We ran HSE06+SOC on the InₓAl₁₋ₓAs (x = 0.4375)/InₓGa₁₋ₓAs (x = 0.625) heterojunction, coherently strained to (001)-oriented InP and found that its band offset CBM(In₀.₆₂₅Ga₀.₃₇₅As) − CBM(In₀.₄₃₇₅Al₀.₅₆₂₅As) is -0.677 eV, its band offset VBM(In₀.₄₃₇₅Al₀.₅₆₂₅As) − VBM(In₀.₆₂₅Ga₀.₃₇₅As) is -0.315 eV, its calculated Eg(In₀.₄₃₇₅Al₀.₅₆₂₅As) is 1.53 eV and its calculated Eg(In₀.₆₂₅Ga₀.₃₇₅As) is 0.536 eV.
We ran HSE06+SOC on the In₀.₁₈₇₅Al₀.₁₂₅Ga₀.₆₈₇₅As₀.₅P₀.₅/In₀.₁₈₇₅Al₀.₁₂₅Ga₀.₆₈₇₅As₀.₈₁₂₅P₀.₁₈₇₅ heterojunction, coherently strained to (001)-oriented GaAs and found that its band offset CBM(In₀.₁₈₇₅Al₀.₁₂₅Ga₀.₆₈₇₅As₀.₈₁₂₅P₀.₁₈₇₅) − CBM(In₀.₁₈₇₅Al₀.₁₂₅Ga₀.₆₈₇₅As₀.₅P₀.₅) is -0.172 eV, its band offset VBM(In₀.₁₈₇₅Al₀.₁₂₅Ga₀.₆₈₇₅As₀.₅P₀.₅) − VBM(In₀.₁₈₇₅Al₀.₁₂₅Ga₀.₆₈₇₅As₀.₈₁₂₅P₀.₁₈₇₅) is -0.182 eV, its calculated Eg(In₀.₁₈₇₅Al₀.₁₂₅Ga₀.₆₈₇₅As₀.₅P₀.₅) is 1.78 eV and its calculated Eg(In₀.₁₈₇₅Al₀.₁₂₅Ga₀.₆₈₇₅As₀.₈₁₂₅P₀.₁₈₇₅) is 1.42 eV.
When the AlₓGa₁₋ₓSb (x = 0.3125)/AlAs₁₋ₓSbₓ (x = 0.9375) heterojunction, coherently strained to (001)-oriented InAs is calculated with HSE06+SOC, the band offset CBM(AlAs₀.₀₆₂₅Sb₀.₉₃₇₅) − CBM(Al₀.₃₁₂₅Ga₀.₆₈₇₅Sb) is 0.115 eV, the band offset VBM(Al₀.₃₁₂₅Ga₀.₆₈₇₅Sb) − VBM(AlAs₀.₀₆₂₅Sb₀.₉₃₇₅) is 0.354 eV, the calculated Eg(Al₀.₃₁₂₅Ga₀.₆₈₇₅Sb) is 0.996 eV and the calculated Eg(AlAs₀.₀₆₂₅Sb₀.₉₃₇₅) is 1.46 eV.
We ran HSE06+SOC on In0.8125Al0.1875As/In0.8125Ga0.1875As0.8125Sb0.1875 on InAs(001) and found that its band offset CBM(In₀.₈₁₂₅Ga₀.₁₈₇₅As₀.₈₁₂₅Sb₀.₁₈₇₅) − CBM(In₀.₈₁₂₅Al₀.₁₈₇₅As) is -0.192 eV, its band offset VBM(In₀.₈₁₂₅Al₀.₁₈₇₅As) − VBM(In₀.₈₁₂₅Ga₀.₁₈₇₅As₀.₈₁₂₅Sb₀.₁₈₇₅) is -0.219 eV, its calculated Eg(In₀.₈₁₂₅Al₀.₁₈₇₅As) is 0.589 eV and its calculated Eg(In₀.₈₁₂₅Ga₀.₁₈₇₅As₀.₈₁₂₅Sb₀.₁₈₇₅) is 0.178 eV.
We ran HSE06+SOC on the InₓAl₁₋ₓN (x = 0.3125)/gallium nitride heterojunction, coherently strained to (0001)-oriented In₀.₃₁₂₅Al₀.₆₈₇₅N and found that its band offset CBM(GaN) − CBM(In₀.₃₁₂₅Al₀.₆₈₇₅N) is 0.0588 eV and its calculated Eg(GaN) is 2.98 eV.
We ran HSE06+SOC on AlP/GaP on GaP(110) and found that its band offset CBM(GaP) − CBM(AlP) is 0.610 eV, its band offset VBM(AlP) − VBM(GaP) is -0.584 eV, its calculated Eg(AlP) is 2.19 eV and its calculated Eg(GaP) is 2.22 eV. Experiment gives the interface of AlP with GaP (zincblende) a valence band offset of 0.55 eV (GaP's edge is the higher).
When the germanium/Cd₀.₄₃₇₅Mg₀.₅₆₂₅S₀.₈₁₂₅Se₀.₁₈₇₅ heterojunction, coherently strained to (110)-oriented Ge is calculated with HSE06+SOC (remark: this method failed a lab check: barrier for electrons), the band offset CBM(Cd₀.₄₃₇₅Mg₀.₅₆₂₅S₀.₈₁₂₅Se₀.₁₈₇₅) − CBM(Ge) is 0.00838 eV.
We ran HSE06+SOC on the cadmium telluride/CdSe₁₋ₓTeₓ (x = 0.5625) heterojunction, coherently strained to (001)-oriented CdTe and found that its band offset CBM(CdSe₀.₄₃₇₅Te₀.₅₆₂₅) − CBM(CdTe) is -0.339 eV, its band offset VBM(CdTe) − VBM(CdSe₀.₄₃₇₅Te₀.₅₆₂₅) is 0.132 eV, its calculated Eg(CdTe) is 1.27 eV and its calculated Eg(CdSe₀.₄₃₇₅Te₀.₅₆₂₅) is 1.06 eV.
When the InₓGa₁₋ₓAs (x = 0.75)/InₓGa₁₋ₓAs (x = 0.25) heterojunction, coherently strained to (001)-oriented InP is calculated with HSE06+SOC, the band offset CBM(In₀.₂₅Ga₀.₇₅As) − CBM(In₀.₇₅Ga₀.₂₅As) is 0.182 eV, the band offset VBM(In₀.₇₅Ga₀.₂₅As) − VBM(In₀.₂₅Ga₀.₇₅As) is -0.0220 eV, the calculated Eg(In₀.₇₅Ga₀.₂₅As) is 0.448 eV and the calculated Eg(In₀.₂₅Ga₀.₇₅As) is 0.609 eV.
When the Hg₀.₃₁₂₅Zn₀.₂₅Mg₀.₄₃₇₅Se/HgₓCd₁₋ₓS (x = 0.625) heterojunction, coherently strained to (001)-oriented InP is calculated with HSE06+SOC, the band offset CBM(Hg₀.₆₂₅Cd₀.₃₇₅S) − CBM(Hg₀.₃₁₂₅Zn₀.₂₅Mg₀.₄₃₇₅Se) is -0.818 eV, the band offset VBM(Hg₀.₃₁₂₅Zn₀.₂₅Mg₀.₄₃₇₅Se) − VBM(Hg₀.₆₂₅Cd₀.₃₇₅S) is 0.0511 eV, the calculated Eg(Hg₀.₃₁₂₅Zn₀.₂₅Mg₀.₄₃₇₅Se) is 1.69 eV and the calculated Eg(Hg₀.₆₂₅Cd₀.₃₇₅S) is 0.926 eV.
We ran a dielectric-dependent hybrid+SOC on the barium stannate/BaₓPb₁₋ₓSnO₃ (x = 0.5) heterojunction, coherently strained to (001)-oriented YInO₃ (remark: this method failed a lab check: barrier for electrons) and found that its band offset CBM(Ba₀.₅Pb₀.₅SnO₃) − CBM(BaSnO₃) is 0.200 eV.
When the In₀.₉₃₇₅Ga₀.₀₆₂₅As₀.₉₃₇₅Sb₀.₀₆₂₅/In₀.₃₇₅Al₀.₆₂₅As₀.₈₁₂₅Sb₀.₁₈₇₅ heterojunction, coherently strained to (001)-oriented InAs is calculated with HSE06+SOC, the band offset CBM(In₀.₃₇₅Al₀.₆₂₅As₀.₈₁₂₅Sb₀.₁₈₇₅) − CBM(In₀.₉₃₇₅Ga₀.₀₆₂₅As₀.₉₃₇₅Sb₀.₀₆₂₅) is 0.803 eV, the band offset VBM(In₀.₉₃₇₅Ga₀.₀₆₂₅As₀.₉₃₇₅Sb₀.₀₆₂₅) − VBM(In₀.₃₇₅Al₀.₆₂₅As₀.₈₁₂₅Sb₀.₁₈₇₅) is 0.0690 eV, the calculated Eg(In₀.₉₃₇₅Ga₀.₀₆₂₅As₀.₉₃₇₅Sb₀.₀₆₂₅) is 0.202 eV and the calculated Eg(In₀.₃₇₅Al₀.₆₂₅As₀.₈₁₂₅Sb₀.₁₈₇₅) is 1.07 eV.